[r2SCAN+rVV10] sp²-bonded amorphous BN, reaction B-N + H2 → B-H + H-N of one molecule with one B-N bond, reactant state with the molecule at one representative scissile bond (1.44 Å), target B centre bound to 3 N, leaving-group N bound to 3 B at 110° and 119° to the scissile bond (remark: the glass is a bond-switching model): net Bader charge of the boron atom under attack = 2.25 e, partial charge (Bader) on the leaving N = -2.26 e, net Bader charge on the reacting molecule's attacking H = 0.03 e, AIM charge on the hydrogen atom being transferred = -0.04 e
[r2SCAN+rVV10] a-SiBCN containing 8 at.% H (Si₂₈B₂₄N₅₄C₈H₁₀ cell), reaction B-C + H2O → B-OH + H-C of one molecule with one B-C bond, at one 1.61 Å bond picked as typical, with the attacked B bonded to 2 N and 1 C, and the leaving C to 1 B and 3 Si at angles of 102°, 110° and 132° to the bond, in the product (remark: the glass is a bond-switching model): net Bader charge of the boron atom under attack = 2.31 e, partial charge (Bader) on the leaving C = -2.15 e, Bader charge q of the O from the incoming molecule = -1.46 e, AIM charge on the hydrogen atom being transferred = 0.03 e
[r2SCAN+rVV10] Si₂₈B₆P₄O₇₅ model of BPSG with three B and two P for every 14 Si, reaction B-O + H2 → B-H + H-O of one molecule with one B-O bond, transition state of attack on B bonded to 3 O at one representative 1.35 Å bond, leaving O bonded to 1 B and 1 Si, 149° bond angle at that O (remark: the glass is a bond-switching model; the attacked bond doesn't fully break): net Bader charge of the boron atom under attack = 2.37 e, partial charge (Bader) on the leaving O = -1.52 e, net Bader charge on the reacting molecule's attacking H = -0.53 e, AIM charge on the hydrogen atom being transferred = 0.51 e
[r2SCAN+rVV10] borosilicate glass with an atomic ratio B:Si = 4:15 (modeled as Si₃₀B₈O₇₂), reaction B-O + HF → B-F + H-O of one molecule with one B-O bond, transition state of attack on B bonded to 3 O at one representative 1.36 Å bond, leaving O bonded to 1 B and 1 Si, 125° bond angle at that O (remark: the glass is a bond-switching model; the attacked bond doesn't fully break): net Bader charge of the boron atom under attack = 2.44 e, partial charge (Bader) on the leaving O = -1.55 e, Bader charge q of the F from the incoming molecule = -0.77 e, AIM charge on the hydrogen atom being transferred = 0.68 e